| compound | system | theory | remark | energy change from the isolated neutral dangling bond and gaseous HF to the initial state [eV] | transition-state energy, ETS, with the bare neutral dangling bond and HF in the gas phase as the energy zero [eV] | FS energy referenced to the separated reactants, neutral dangling bond and gas-phase HF [eV] |
|---|---|---|---|---|---|---|
| a Ge dangling bond (backed by three Ge) near the interface of GeO2 on Ge(001) | 1.5 Å into the Ge from interface 2, total charge 0, reaction: Ge• + HF → Ge-F + H | HSE06 hybrid DFT | one path at one site in one model; the released atom ends up bonded, not free; not checked against measurements | -0.09 | 1.54 | 1.07 |